Relaxed structures from a DFT study of an N vacancy near the interface of Si3N4 on the polar faces of Al0.25Ga0.75N

They can include metastable forms and reference structures, such as a clean host or a free molecule. Learned potentials proposed many of the starting structures, and made any amorphous part.

A periodic cell (Al20Ga55H21N145Si50, charge +2, net moment 1 μB), relaxed in r2SCAN:
291
Lattice="11.4786 0 0 -0.4415 11.4701 0 -0.3003 -0.2072 23.7841" pbc="T T T"
N 10.212 1.229 0.446
N 0.062 6.641 0.541
N 9.186 4.443 0.668
N 7.009 1.991 0.756
N 3.852 2.731 0.825
N 0.766 3.536 0.838
N 6.108 5.04 0.756
N 2.142 8.909 0.84
N 10.583 9.692 0.819
N 4.336 11.099 0.783
N 1.652 0.425 0.915
N 3.115 5.814 0.923
N 8.322 7.385 0.886
N 5.252 8.051 0.897
N 7.495 10.425 0.955
Ga 8.75 2.519 1.245
Al 0.425 1.689 1.347
Ga 10.165 7.869 1.336
Al 9.269 10.983 1.297
Ga 6.567 0.293 1.432
Ga 3.371 0.91 1.435
Ga 5.706 3.196 1.395
Ga 10.967 4.88 1.407
Al 4.772 6.276 1.448
Ga 1.816 7.06 1.383
Al 0.861 10.2 1.418
Ga 2.599 4.111 1.461
Ga 7.843 5.582 1.46
Ga 6.994 8.643 1.523
Ga 3.915 9.344 1.495
N 8.799 2.523 3.241
N 9.234 10.943 3.211
N 0.368 1.756 3.259
N 5.673 3.322 3.348
N 10.972 4.849 3.311
N 10.108 7.845 3.283
N 0.872 10.083 3.32
N 6.542 0.211 3.365
N 3.499 0.959 3.376
N 2.586 4.061 3.402
N 7.832 5.552 3.369
N 4.831 6.33 3.365
N 1.745 7.115 3.369
N 6.959 8.616 3.426
N 3.907 9.325 3.415
Ga 1.693 0.45 3.923
Ga 10.106 1.245 3.933
Ga 7.007 2.018 3.935
Al 3.049 5.831 3.932
Ga 10.555 9.656 3.922
Ga 3.912 2.756 3.986
Ga 0.814 3.518 3.964
Ga 9.21 4.29 3.954
Al 6.091 5.058 3.974
Ga -0.025 6.612 3.992
Ga 8.339 7.348 3.977
Al 5.225 8.08 4.006
Al 2.146 8.86 3.995
Ga 7.467 10.435 3.964
Ga 4.353 11.148 4.029
N 1.695 0.457 5.89
N 10.098 1.223 5.884
N 6.99 1.954 5.9
N 3.898 2.746 5.928
N 0.777 3.539 5.918
N 9.253 4.295 5.899
N 6.107 5.037 5.858
N 3 5.839 5.853
N -0.03 6.555 5.94
N 8.335 7.356 5.909
N 5.195 8.125 5.886
N 2.165 8.847 5.895
N 10.536 9.648 5.872
N 7.424 10.45 5.913
N 4.371 11.126 5.979
Al 6.549 0.207 6.526
Ga 8.764 2.492 6.51
Ga 5.671 3.253 6.532
Ga 2.57 4.044 6.519
Al 10.982 4.796 6.519
Ga 7.873 5.552 6.494
Ga 4.776 6.316 6.514
Al 1.721 7.091 6.491
Ga 10.113 7.87 6.527
Ga 6.977 8.639 6.502
Al 3.894 9.361 6.518
Ga 0.831 10.14 6.543
Ga 9.212 10.912 6.536
Ga 3.455 0.958 6.559
Ga 0.384 1.731 6.553
N 6.531 0.203 8.432
N 10.985 4.777 8.417
N 7.821 5.54 8.432
N 1.721 7.083 8.385
N 6.937 8.614 8.447
N 3.914 9.318 8.41
N 3.416 0.987 8.525
N 0.411 1.686 8.528
N 8.755 2.487 8.453
N 5.627 3.27 8.495
N 2.606 3.992 8.487
N 4.821 6.303 8.477
N 10.098 7.899 8.471
N 0.839 10.18 8.518
N 9.206 10.904 8.489
Ga 9.191 4.295 9.023
Al 6.101 5.02 9.043
Ga -0.048 6.59 9.018
Ga 8.306 7.347 9.006
Al 5.212 8.079 9.021
Ga 10.083 1.221 9.109
Ga 6.979 1.982 9.085
Al 3.894 2.738 9.09
Ga 0.831 3.501 9.118
Ga 3.015 5.801 9.077
Ga 2.144 8.849 9.105
Ga 7.422 10.396 9.076
Ga 4.304 11.121 9.057
Al 1.711 0.439 9.164
Ga 10.551 9.682 9.179
N 6.114 4.986 10.947
N -0.033 6.622 10.945
N 8.322 7.36 10.919
N 5.188 8.068 10.914
N 3.895 2.739 11.005
N 9.18 4.286 10.951
N 2.957 5.815 11.047
N 7.416 10.392 11.042
N 4.251 11.031 11.003
N 1.676 0.432 11.097
N 10.063 1.276 11.061
N 7.03 1.96 11.066
N 0.808 3.475 11.132
N 2.159 8.789 11.082
N 10.54 9.736 11.203
Ga 10.949 4.846 11.509
Ga 4.776 6.259 11.544
Ga 6.961 8.58 11.546
Ga 6.453 0.146 11.582
Al 8.778 2.553 11.585
Ga 5.667 3.21 11.604
Ga 7.853 5.597 11.568
Ga 10.077 7.886 11.579
Al 3.906 9.252 11.595
Ga 3.463 0.936 11.705
Al 0.343 1.685 11.658
Ga 2.595 4.023 11.718
Al 1.653 7.052 11.656
Ga 9.116 11.005 11.748
Ga 0.914 10.096 11.865
H 0.253 1.508 13.245
H 3.709 1.114 13.29
N 6.072 -0.014 13.418
N 8.928 2.913 13.4
N 10.762 5.172 13.44
N 6.933 8.255 13.436
N 8.034 5.734 13.497
N 4.959 6.101 13.466
N 1.391 7.087 13.538
N 9.956 7.783 13.476
N 4.012 8.681 13.558
N 5.57 3.123 13.744
N 2.98 4.235 13.688
N 8.995 -0.023 13.806
N 1.487 9.769 13.842
H 6.556 3.351 13.931
H -0.053 4.5 13.853
Si 9.122 4.536 13.935
H 4.21 9.618 13.949
Si 8.351 7.386 13.978
Si 5.442 7.628 14.049
Si -0.242 6.809 14.074
Si 4.621 4.637 14.241
H 0.447 2.608 14.314
Si 2.342 8.316 14.318
Si 5.599 1.316 14.437
H 9.294 10.933 14.357
Si 6.935 11.164 14.48
Si 8.831 1.688 14.581
N 0.531 3.372 15.004
N 7.24 1.363 15.152
Si 2.113 3.924 15.168
Si 0.77 10.477 15.161
N 1.457 0.673 15.46
N 10.531 10.569 15.51
N 9.191 4.3 15.61
N 3.285 2.742 15.702
N 8.403 7.835 15.68
N 4.621 0.478 15.768
N 10.088 1.805 15.809
N -0.399 6.792 15.823
N 5.633 7.666 15.768
N 6.538 10.169 15.791
Si 10.607 3.437 16.041
N 4.721 4.81 15.961
N 2.765 8.05 16.011
Si 2.964 1.141 16.129
Si -0.188 0.671 16.199
H 9.05 5.117 16.188
N 1.952 5.286 16.236
Si 6.996 8.584 16.287
Si 9.813 7.679 16.642
Si 4.526 3.327 16.839
Si 4.31 7.97 16.752
N 1.044 9.804 16.787
Si 5.23 10.87 16.787
H 6.406 2.053 16.9
Si 0.493 5.803 16.98
Si 3.449 5.406 17.054
Si 10.817 9.891 17.134
N 11.076 4.271 17.449
N 4.151 9.611 17.405
Si 2.388 9.154 17.5
N 5.678 2.342 17.563
H 6.842 6.131 17.733
N 2.535 1.364 17.785
N 11.173 0.096 17.872
N 6.88 0.12 18.035
N 3.47 3.996 18.028
N 9.436 6.628 17.951
N 4.035 6.724 17.951
N 7.099 8.786 18.006
H 1.946 0.632 18.166
H 8.943 2.178 18.3
N 0.66 6.886 18.366
Si 7.993 6.075 18.648
Si 7.408 10.368 18.745
Si 2.646 2.741 18.798
N 9.734 2.247 18.943
Si 10.121 3.955 18.914
Si 5.947 1.286 19.005
N 8.406 4.502 19.18
Si 10.649 6.675 19.172
Si 10.366 0.686 19.305
N 1.997 8.935 19.308
N 8.986 10.686 19.527
Si 6.512 8.16 19.57
Si 4.28 6.299 19.666
N 4.989 -0.038 19.814
N 1.276 3.06 19.819
Si 1.615 7.308 19.837
N 10.984 5.113 19.886
N 3.801 2.332 19.976
N 5.44 4.937 19.986
N 2.57 5.876 20.102
N 7.565 6.942 20.13
N 4.907 7.946 20.12
N 10.054 7.929 20.145
N 6.415 2.519 20.191
N 6.635 9.786 20.172
Si 7.137 4.082 20.262
N 2.124 0.33 20.371
Si 1.142 4.697 20.467
Si 3.77 0.768 20.641
Si 4.907 3.4 20.589
Si 9.864 9.545 20.606
Si 1.7 10.093 20.623
Si 4.791 9.772 20.661
Si 1.122 1.631 20.917
N 10.975 1 21.004
Si 8.832 7.377 21.236
N 0 9.933 21.21
N 0.788 7.355 21.465
H 0.354 8.278 21.559
N 3.188 9.905 21.592
Si 7.272 10.309 21.705
N 8.616 9.097 21.834
H -0.087 10.757 21.8
N 8.331 0.455 21.991
N 7.372 4.36 22.005
N 4.531 3.673 22.247
N 0.791 4.842 22.174
N 9.578 6.093 22.2
N 4.093 0.969 22.317
N 5.595 10.191 22.261
H 7.55 0.981 22.408
Si 9.815 1.35 22.378
N 1.686 2.321 22.392
N 10.129 3.106 22.368
H 5.5 6.163 22.382
Si -0.105 6.261 22.527
Si 8.968 4.443 22.687
Si 5.784 4.771 22.792
Si 4.094 10.874 22.834
Si 3.445 2.441 22.893
Si 0.398 3.378 22.906
H 1.92 8.679 23.603
H 10.292 9.469 23.58
H 7.978 7.175 23.655
H 4.955 7.885 23.66
H 6.93 10.139 23.765

A periodic cell (Al20Ga55H21N145Si50, net moment 1 μB), relaxed in r2SCAN:
291
Lattice="11.4786 0 0 -0.4415 11.4701 0 -0.3003 -0.2072 23.7841" pbc="T T T"
H 7.252 10.368 0.012
N 10.21 1.232 0.49
N 0.059 6.647 0.533
N 9.19 4.448 0.673
N 7.008 2.007 0.78
N 3.854 2.739 0.836
N 0.767 3.542 0.841
N 6.105 5.051 0.766
N 2.14 8.923 0.833
N 10.577 9.707 0.813
N 4.339 11.103 0.793
N 1.652 0.441 0.935
N 3.114 5.827 0.931
N 8.317 7.399 0.898
N 5.255 8.065 0.899
N 7.483 10.45 0.993
Ga 8.752 2.533 1.247
Ga 10.154 7.883 1.319
Al 9.262 10.99 1.311
Ga 6.561 0.308 1.44
Ga 3.376 0.916 1.433
Al 0.423 1.702 1.361
Ga 5.705 3.213 1.399
Ga 10.968 4.895 1.398
Ga 7.848 5.603 1.442
Al 4.774 6.292 1.443
Ga 1.806 7.072 1.367
Al 0.852 10.212 1.404
Ga 2.596 4.12 1.453
Ga 6.999 8.66 1.526
Ga 3.915 9.353 1.492
N 8.797 2.541 3.249
N 9.232 10.96 3.226
N 0.365 1.775 3.269
N 10.971 4.867 3.307
N 10.108 7.864 3.28
N 0.866 10.098 3.314
N 6.536 0.231 3.377
N 3.496 0.976 3.377
N 5.669 3.344 3.353
N 2.582 4.079 3.397
N 7.831 5.572 3.362
N 4.828 6.353 3.363
N 1.74 7.135 3.36
N 6.953 8.637 3.435
N 3.901 9.343 3.413
Ga 1.69 0.465 3.918
Ga 10.102 1.263 3.938
Ga 7.004 2.039 3.933
Ga 9.208 4.31 3.948
Al 3.044 5.852 3.918
Ga 10.552 9.671 3.922
Ga 3.907 2.775 3.982
Ga 0.81 3.539 3.963
Al 6.09 5.08 3.968
Ga -0.028 6.631 3.985
Ga 8.336 7.368 3.969
Al 5.22 8.104 4.004
Al 2.14 8.878 3.988
Ga 7.462 10.455 3.968
Ga 4.348 11.166 4.03
N 2.99 5.867 5.838
N 1.689 0.478 5.887
N 10.093 1.245 5.888
N 6.985 1.978 5.895
N 3.891 2.769 5.919
N 0.771 3.562 5.915
N 9.25 4.317 5.896
N 6.102 5.065 5.851
N -0.035 6.578 5.936
N 8.331 7.383 5.904
N 5.186 8.158 5.88
N 2.159 8.873 5.888
N 10.532 9.671 5.873
N 7.42 10.477 5.917
N 4.365 11.151 5.978
Al 6.542 0.234 6.528
Ga 8.756 2.513 6.51
Ga 5.665 3.276 6.527
Ga 2.567 4.071 6.513
Al 10.979 4.82 6.518
Ga 7.872 5.578 6.484
Ga 4.764 6.348 6.499
Al 1.716 7.12 6.489
Ga 10.109 7.895 6.525
Ga 6.969 8.666 6.499
Al 3.884 9.39 6.52
Ga 0.827 10.163 6.547
Ga 9.208 10.935 6.543
Ga 3.447 0.984 6.561
Ga 0.379 1.754 6.555
N 6.524 0.236 8.427
N 8.742 2.507 8.449
N 10.98 4.804 8.416
N 7.821 5.57 8.417
N 4.805 6.35 8.447
N 1.713 7.124 8.38
N 6.926 8.648 8.441
N 3.899 9.357 8.408
N 3.403 1.017 8.518
N 0.401 1.712 8.523
N 5.62 3.299 8.477
N 2.603 4.025 8.467
N 10.094 7.929 8.466
N 0.829 10.205 8.517
N 9.202 10.931 8.494
Ga 9.183 4.31 9.012
Al 6.08 5.063 9.005
Ga -0.049 6.622 9.015
Ga 8.298 7.382 8.995
Al 5.196 8.121 9.022
Ga 10.074 1.251 9.119
Ga 6.962 2.012 9.107
Al 3.886 2.771 9.097
Ga 0.84 3.524 9.117
Ga 3.008 5.832 9.078
Ga 2.137 8.886 9.128
Ga 7.412 10.433 9.081
Ga 4.298 11.16 9.069
Al 1.7 0.464 9.17
Ga 10.547 9.708 9.191
N 9.17 4.29 10.944
N 6.083 5.062 10.866
N -0.033 6.651 10.942
N 8.315 7.399 10.906
N 5.168 8.136 10.907
N 3.881 2.774 10.983
N 2.942 5.856 11.017
N 7.414 10.434 11.037
N 4.245 11.084 11
N 1.646 0.45 11.088
N 10.047 1.302 11.073
N 7.012 1.992 11.078
N 0.809 3.496 11.11
N 2.147 8.841 11.111
N 10.534 9.751 11.216
Ga 10.958 4.858 11.458
Ga 7.813 5.613 11.479
Ga 4.757 6.316 11.54
Ga 6.945 8.625 11.535
Ga 6.438 0.177 11.631
Al 8.75 2.565 11.603
Ga 5.645 3.294 11.625
Ga 10.071 7.9 11.585
Al 3.9 9.319 11.625
Ga 3.44 0.989 11.713
Al 0.34 1.714 11.654
Al 1.665 7.085 11.669
Ga 2.602 4.063 11.773
Ga 9.116 11.02 11.754
Ga 0.895 10.136 11.921
H 0.235 1.532 13.239
H 3.629 1.033 13.289
N 10.779 5.157 13.39
N 8.024 5.705 13.381
N 4.875 6.251 13.44
N 6.931 8.296 13.423
N 5.664 11.262 13.449
N 8.931 2.909 13.458
N 5.634 3.492 13.522
N 1.384 7.145 13.539
N 9.934 7.753 13.485
N 2.946 4.281 13.644
N 3.965 8.798 13.591
N 9.06 -0.066 13.831
H 6.595 3.674 13.798
H -0.027 4.491 13.809
Si 9.147 4.558 13.816
Si 8.296 7.344 13.892
Si -0.217 6.8 14.043
Si 5.4 7.715 14.041
H 4.161 9.737 13.975
N 1.36 9.792 13.972
Si 4.574 4.723 14.134
H 0.422 2.607 14.317
Si 2.311 8.368 14.363
H 9.329 10.889 14.383
Si 5.497 1.114 14.494
Si 6.974 11.063 14.509
Si 8.813 1.633 14.598
N 0.54 3.39 14.983
N 7.245 1.26 15.141
Si 2.198 3.849 15.093
Si 0.695 10.486 15.338
N 1.362 0.704 15.528
N 9.236 4.628 15.61
N 8.313 7.471 15.634
N 3.303 2.615 15.688
N -0.384 6.558 15.773
N 5.619 7.641 15.753
N 6.641 10.063 15.835
N 4.584 0.235 15.861
N 10.033 1.876 15.857
N 4.721 4.749 15.897
Si 10.661 3.469 16.031
H 8.371 4.22 15.981
N 10.499 10.538 15.962
N 2.756 8.068 16.053
Si 2.95 1.061 16.183
N 2.018 5.207 16.248
Si 9.471 6.422 16.27
Si 7.047 8.446 16.313
Si -0.219 0.759 16.362
Si 4.538 3.228 16.744
Si 4.324 7.887 16.767
Si 5.265 10.734 16.835
H 6.407 1.917 16.856
Si 3.518 5.309 17.048
Si 0.596 5.743 16.985
N 1.217 9.962 16.952
N 5.711 2.276 17.518
N 11.087 4.212 17.476
N 4.259 9.469 17.521
Si 2.506 9.135 17.561
Si -0.354 10.191 17.612
N 2.632 1.29 17.848
H 6.809 6.039 17.769
N 9.381 6.454 17.931
N 6.877 0.049 18.039
N 3.554 3.917 18.02
N 4.071 6.639 17.95
N 7.156 8.702 18.023
N -0.081 0.456 18.08
H 2.088 0.571 18.297
N 0.651 6.847 18.352
Si 7.937 6.014 18.718
Si 7.434 10.318 18.735
Si 2.686 2.704 18.794
Si 10.093 3.928 18.94
Si 5.95 1.241 18.975
H 8.619 2.257 19.134
N 9.629 2.27 19.084
Si 10.618 6.605 19.114
N 8.374 4.451 19.228
N 2.085 8.864 19.318
Si 10.349 0.762 19.407
N 9.014 10.702 19.42
Si 6.53 8.117 19.594
Si 4.286 6.274 19.673
Si 10.32 9.468 19.663
N 5.006 -0.057 19.829
N 1.292 3.027 19.818
Si 1.61 7.268 19.832
N 10.984 5.08 19.881
N 3.79 2.32 20.03
N 5.444 4.913 20.019
N 2.565 5.842 20.105
N 4.921 7.908 20.139
N 9.966 7.868 20.052
N 6.414 2.485 20.184
N 7.56 6.889 20.154
N 6.675 9.743 20.179
Si 7.114 4.06 20.305
N 2.174 0.31 20.418
Si 1.141 4.66 20.461
Si 4.907 3.376 20.603
Si 1.767 10.066 20.601
Si 3.807 0.757 20.672
Si 4.832 9.75 20.68
Si 1.158 1.604 20.934
N 0.038 9.883 20.887
N 11.013 0.954 21.085
Si 8.797 7.443 21.29
N 0.736 7.351 21.433
H -0.277 10.723 21.379
H 0.259 8.261 21.458
N 3.213 9.878 21.608
Si 7.331 10.13 21.763
N 8.395 0.334 22.009
N 7.368 4.331 22.035
N 8.332 8.818 22.148
N 0.788 4.831 22.172
N 9.587 6.07 22.185
H 7.579 0.861 22.342
N 4.122 0.96 22.347
N 4.544 3.662 22.266
N 5.605 10.174 22.274
Si 9.826 1.297 22.422
N 1.703 2.319 22.407
N 10.125 3.074 22.387
H 5.501 6.159 22.388
Si -0.133 6.247 22.5
Si 8.98 4.444 22.681
Si 5.787 4.77 22.799
Si 4.123 10.855 22.838
Si 3.456 2.432 22.9
Si 0.396 3.365 22.903
H 1.921 8.697 23.597
H 10.218 9.474 23.572
H 7.966 7.332 23.669
H 4.976 7.913 23.662

A periodic cell (Al20Ga55H21N145Si50, charge +3), relaxed in r2SCAN:
291
Lattice="11.4786 0 0 -0.4415 11.4701 0 -0.3003 -0.2072 23.7841" pbc="T T T"
N 10.213 1.228 0.449
N 0.06 6.642 0.542
N 9.184 4.442 0.668
N 7.008 1.992 0.761
N 3.852 2.732 0.826
N 0.763 3.538 0.842
N 6.106 5.04 0.752
N 2.143 8.913 0.837
N 10.584 9.695 0.817
N 4.336 11.1 0.787
N 1.655 0.434 0.949
N 8.32 7.387 0.884
N 5.251 8.054 0.893
N 3.107 5.813 0.961
N 7.494 10.427 0.957
Ga 8.751 2.523 1.25
Ga 10.159 7.873 1.338
Al 9.267 10.984 1.301
Ga 6.57 0.293 1.438
Ga 3.389 0.914 1.446
Al 0.41 1.702 1.357
Ga 5.708 3.201 1.399
Ga 10.961 4.885 1.411
Ga 1.797 7.074 1.391
Al 0.857 10.191 1.422
Ga 2.589 4.091 1.468
Ga 7.844 5.584 1.46
Al 4.79 6.282 1.45
Ga 6.996 8.646 1.525
Ga 3.917 9.345 1.499
N 8.801 2.526 3.243
N 9.236 10.947 3.213
N 0.371 1.759 3.263
N 5.675 3.326 3.349
N 10.973 4.853 3.313
N 10.11 7.85 3.283
N 0.874 10.09 3.32
N 6.544 0.215 3.368
N 3.499 0.964 3.381
N 2.588 4.068 3.403
N 7.832 5.556 3.368
N 4.829 6.333 3.362
N 1.748 7.119 3.369
N 6.96 8.619 3.426
N 3.909 9.33 3.416
Ga 1.694 0.455 3.937
Ga 10.105 1.247 3.94
Ga 7.01 2.021 3.942
Al 3.051 5.837 3.942
Ga 10.555 9.66 3.927
Ga 3.917 2.762 3.993
Ga 0.812 3.523 3.971
Ga 9.21 4.294 3.958
Al 6.095 5.061 3.977
Ga -0.027 6.616 3.996
Ga 8.34 7.352 3.98
Al 5.227 8.087 4.01
Al 2.15 8.868 4.001
Ga 7.469 10.438 3.968
Ga 4.357 11.151 4.036
N 1.699 0.463 5.897
N 10.103 1.23 5.888
N 6.993 1.96 5.903
N 3.9 2.753 5.93
N 0.781 3.544 5.92
N 9.256 4.301 5.901
N 6.109 5.044 5.858
N 3.002 5.846 5.856
N -0.026 6.561 5.941
N 8.339 7.362 5.91
N 5.197 8.131 5.886
N 2.168 8.854 5.897
N 10.541 9.655 5.875
N 7.428 10.456 5.915
N 4.374 11.133 5.983
Al 6.553 0.213 6.53
Ga 8.768 2.499 6.515
Ga 5.675 3.261 6.537
Ga 2.573 4.052 6.527
Al 10.986 4.803 6.523
Ga 7.878 5.558 6.497
Ga 4.78 6.323 6.519
Al 1.724 7.099 6.497
Ga 10.116 7.877 6.53
Ga 6.981 8.645 6.503
Al 3.898 9.367 6.522
Ga 9.216 10.918 6.54
Ga 3.459 0.965 6.566
Ga 0.388 1.738 6.563
Ga 0.835 10.147 6.551
N 6.537 0.21 8.436
N 10.991 4.785 8.42
N 7.827 5.548 8.434
N 1.725 7.094 8.388
N 6.942 8.621 8.447
N 3.919 9.327 8.414
N 3.423 0.999 8.533
N 0.418 1.695 8.536
N 8.759 2.494 8.457
N 5.631 3.279 8.497
N 2.611 4.002 8.49
N 4.826 6.312 8.478
N 10.104 7.908 8.473
N 0.845 10.191 8.527
N 9.212 10.913 8.492
Ga 9.197 4.302 9.025
Al 6.106 5.029 9.043
Ga -0.043 6.598 9.02
Ga 8.311 7.355 9.007
Al 5.218 8.087 9.023
Ga 10.089 1.23 9.114
Ga 6.983 1.991 9.088
Al 3.899 2.753 9.099
Ga 0.839 3.511 9.129
Ga 3.021 5.811 9.082
Ga 2.149 8.857 9.109
Ga 7.43 10.402 9.074
Ga 4.31 11.13 9.055
Al 1.718 0.451 9.172
Ga 10.556 9.69 9.181
N 6.122 4.996 10.944
N -0.029 6.631 10.948
N 8.329 7.371 10.922
N 5.196 8.079 10.916
N 3.9 2.757 11.015
N 9.186 4.294 10.955
N 2.964 5.83 11.042
N 7.427 10.397 11.04
N 4.256 11.041 11.007
N 1.696 0.449 11.119
N 10.071 1.285 11.065
N 7.035 1.966 11.069
N 0.815 3.486 11.139
N 2.165 8.802 11.086
N 10.549 9.748 11.211
Ga 10.956 4.853 11.511
Ga 4.782 6.266 11.542
Ga 6.968 8.589 11.548
Ga 6.467 0.15 11.57
Al 8.783 2.56 11.585
Ga 5.676 3.224 11.618
Ga 7.858 5.605 11.559
Ga 10.084 7.895 11.576
Al 3.913 9.259 11.595
Ga 3.489 0.96 11.687
Al 0.349 1.7 11.669
Al 1.66 7.061 11.652
Ga 2.596 4.048 11.755
Ga 9.121 11.016 11.75
Ga 0.922 10.109 11.864
H 3.877 1.167 13.32
H 0.248 1.501 13.252
N 6.068 -0.043 13.403
N 8.926 2.92 13.402
N 10.77 5.176 13.444
N 6.936 8.268 13.443
N 8.05 5.749 13.492
N 4.989 6.099 13.463
N 1.386 7.111 13.535
N 9.956 7.78 13.477
N 4.016 8.682 13.562
N 5.562 3.135 13.725
N 2.959 4.265 13.676
N 8.982 -0.017 13.81
H -0.046 4.5 13.857
Si 9.13 4.538 13.938
N 1.492 9.78 13.851
H 6.539 3.348 13.956
Si 8.349 7.4 13.984
Si 5.448 7.627 14.05
H 4.219 9.617 13.956
Si -0.236 6.808 14.08
Si 4.584 4.631 14.221
H 0.437 2.597 14.315
Si 2.346 8.324 14.309
Si 5.504 1.299 14.375
H 9.28 10.939 14.357
Si 6.919 11.167 14.479
Si 8.807 1.693 14.578
N 0.53 3.36 15.006
N 7.194 1.362 15.111
Si 2.127 3.906 15.134
Si 0.758 10.472 15.172
N 1.438 0.666 15.471
N 10.518 10.556 15.514
N 9.193 4.304 15.611
N 3.283 2.713 15.712
N 8.406 7.841 15.684
N 4.596 0.444 15.765
N 10.064 1.802 15.812
N -0.395 6.792 15.828
N 5.634 7.661 15.772
N 6.526 10.166 15.79
Si 10.606 3.43 16.04
N 4.705 4.794 15.951
N 2.768 8.049 16.011
Si 2.942 1.131 16.148
Si -0.211 0.665 16.199
H 9.055 5.119 16.193
N 1.95 5.272 16.233
Si 6.994 8.583 16.291
Si 9.814 7.675 16.647
Si 4.502 3.309 16.827
Si 4.312 7.949 16.761
N 1.035 9.791 16.793
Si 5.224 10.868 16.784
H 6.375 2.021 16.887
Si 0.495 5.79 16.981
Si 3.444 5.387 17.052
Si 10.806 9.885 17.14
N 4.137 9.598 17.399
N 11.074 4.263 17.452
Si 2.372 9.142 17.519
N 5.644 2.3 17.552
H 6.841 6.125 17.732
N 2.513 1.344 17.802
N 11.159 0.089 17.874
N 6.871 0.108 18.037
N 3.467 3.987 18.038
N 9.435 6.622 17.952
N 4.026 6.71 17.952
N 7.092 8.781 18.008
H 1.912 0.623 18.183
H 8.944 2.173 18.3
N 0.662 6.879 18.369
Si 7.991 6.069 18.647
Si 2.64 2.733 18.801
Si 7.403 10.36 18.752
Si 10.119 3.947 18.917
Si 5.935 1.27 19.005
N 9.73 2.241 18.951
N 8.405 4.496 19.181
Si 10.649 6.669 19.173
Si 10.358 0.678 19.309
N 1.996 8.926 19.317
N 8.979 10.679 19.534
Si 6.51 8.151 19.573
Si 4.276 6.288 19.666
N 4.981 -0.054 19.817
N 1.276 3.052 19.833
Si 1.613 7.298 19.844
N 10.986 5.106 19.89
N 3.799 2.318 19.976
N 5.439 4.932 19.988
N 2.569 5.868 20.11
N 7.563 6.934 20.131
N 4.902 7.937 20.117
N 10.052 7.92 20.148
N 6.408 2.514 20.177
N 6.63 9.777 20.177
Si 7.135 4.077 20.259
N 2.119 0.32 20.383
Si 1.143 4.691 20.471
Si 3.765 0.757 20.644
Si 4.9 3.394 20.582
Si 9.859 9.535 20.609
Si 1.695 10.084 20.634
Si 4.787 9.757 20.67
Si 1.117 1.622 20.923
N 10.97 0.991 21.01
Si 8.829 7.369 21.237
N -0.006 9.926 21.215
N 0.786 7.35 21.471
H 0.35 8.271 21.564
N 3.184 9.894 21.602
Si 7.27 10.3 21.709
N 8.612 9.087 21.838
H -0.101 10.764 21.782
N 8.327 0.448 21.997
N 7.37 4.348 22.004
N 4.526 3.668 22.244
N 0.795 4.837 22.182
N 9.577 6.085 22.202
N 4.091 0.961 22.32
N 5.592 10.181 22.268
H 7.546 0.971 22.417
Si 9.81 1.345 22.38
N 1.679 2.306 22.405
N 10.128 3.101 22.371
H 5.497 6.158 22.378
Si -0.109 6.256 22.528
Si 8.966 4.438 22.687
Si 5.785 4.766 22.786
Si 4.094 10.867 22.838
Si 3.446 2.434 22.892
Si 0.39 3.372 22.909
H 1.922 8.68 23.6
H 10.289 9.47 23.578
H 7.976 7.181 23.653
H 4.958 7.894 23.656
H 6.93 10.143 23.767
